ordered SrZn2In0.5Al1.5 [P-4m2], neutral Al(i), 30-atom cell, chemical potentials of the pure elements by r2SCAN+SOC -> defect formation enthalpy ΔH_f 1.26 eV
AgCu5P [P4/mmm], neutral Cu(P), 28-atom cell, chemical potentials of the pure elements by GAM (remark: doubtful: it includes the strain energy of another functional's geometry) -> defect formation enthalpy ΔH_f 1.51 eV